PbCu2BeTe4 [No. 40]
functional: HSE
density of states within about 0.4 eV of the Fermi level: 0.231 states/eV per atom

SnHgCuAgSe4 [No. 39]
functional: LDA
density of states within about 0.4 eV of the Fermi level: 0.331 states/eV per atom
energy relative to the I-4 order: 52.34 meV/atom

Hf7TaN4 [No. 156]
functional: HSE
density of states within about 0.4 eV of the Fermi level: 0.422 states/eV per atom

W8Ta2Hf [No. 12], uniaxial ε_[001] = +1.5%, ε⊥ = 0
functional: HSE
density of states within about 0.4 eV of the Fermi level: 0.428 states/eV per atom
energy relative to the unstrained cell: 4.801 meV/atom
uniaxial stress, positive in tension: 6.118 GPa

Co6ZrGe4Si2 [No. 187], (0001) in-plane biaxial strain of +3%, no out-of-plane cell relaxation
functional: SCAN
density of states within about 0.4 eV of the Fermi level: 0.548 states/eV per atom

GaW3C2 [No. 194]
functional: HISS
density of states within about 0.4 eV of the Fermi level: 0.470 states/eV per atom

VTaS4 [P-1]
functional: r²SCAN
remark: doubtful: the average over energy may be far from the value at the Fermi level itself, and can even change the other way
density of states within about 0.4 eV of the Fermi level: 0.582 states/eV per atom

In5AgY6 [No. 65]
functional: r²SCAN
density of states within about 0.4 eV of the Fermi level: 0.570 states/eV per atom

VMnFeMg [P-43m]
functional: GGA-PBEsol
remark: doubtful
density of states within about 0.4 eV of the Fermi level: 0.940 states/eV per atom
spin polarisation near the Fermi level: -48.53 %
shear modulus (Hill average): 73.95 GPa
Young's modulus (Hill average): 185.4 GPa
highest zone-centre vibration of the computed cell: 357.5 cm⁻¹
largest spin moment on one atom: 1.589 μB

TaSn3SSe7 [P3m1], -0.5% biaxial strain in the (0001) plane
functional: LDA
density of states within about 0.4 eV of the Fermi level: 0.222 states/eV per atom

Sn3Bi2As6 [No. 160]
functional: HSE
density of states within about 0.4 eV of the Fermi level: 0.190 states/eV per atom

WCdSe4 [No. 13]
functional: r²SCAN
density of states within about 0.4 eV of the Fermi level: 0.253 states/eV per atom

TaW3S5Te3 [Pm]
functional: HSE06+D3(BJ)
density of states within about 0.4 eV of the Fermi level: 0.272 states/eV per atom

Li2Ca5 [No. 15], constrained to the Ca5Au2 lattice
functional: GGA-PBEsol
density of states within about 0.4 eV of the Fermi level: 1.088 states/eV per atom

OsTaP [No. 62]
functional: GGA-PBEsol
density of states within about 0.4 eV of the Fermi level: 0.383 states/eV per atom

LaYMnRh2 [Pmmn]
functional: GGA-PBEsol
density of states within about 0.4 eV of the Fermi level: 0.834 states/eV per atom
spin polarisation near the Fermi level: -24.52 %
largest spin moment on one atom: 3.388 μB
energy relative to the Pmmm order: -5.455 meV/atom

GaV2S4 [No. 141], under uniaxial strain of +1% in the [110] direction
functional: GGA-PBEsol
density of states within about 0.4 eV of the Fermi level: 0.622 states/eV per atom
largest spin moment on one atom: 1.805 μB
energy relative to the unstrained cell: 0.546 meV/atom
uniaxial stress, positive in tension: 0.761 GPa

Pt3Pd3Fe2 [No. 69]
functional: GGA-PBEsol
density of states within about 0.4 eV of the Fermi level: 1.001 states/eV per atom
largest spin moment on one atom: 3.303 μB

Mo7W5 [No. 10], +1% (001) biaxial strain
functional: r2SCAN-L
remark: doubtful
density of states within about 0.4 eV of the Fermi level: 0.546 states/eV per atom

Rh3MnCa2 [No. 166]
functional: r²SCAN
density of states within about 0.4 eV of the Fermi level: 0.639 states/eV per atom
largest spin moment on one atom: 3.680 μB

SnMn4Se8 [No. 166], spins antiparallel between neighbouring (10-10) planes
functional: r²SCAN
density of states within about 0.4 eV of the Fermi level: 0.433 states/eV per atom
spin polarisation near the Fermi level: -14.09 %
largest spin moment on one atom: 4.009 μB
energy relative to the ferromagnetic start: 73.30 meV per Mn atom

ZnCuScMg [No. 215]
functional: HSE
density of states within about 0.4 eV of the Fermi level: 0.386 states/eV per atom

Al2Co3Si [No. 123], non-spin-polarized
functional: mBEEF
density of states within about 0.4 eV of the Fermi level: 0.584 states/eV per atom

Al3B3Sb4As2 [No. 156]
functional: LDA
density of states within about 0.4 eV of the Fermi level: 0.113 states/eV per atom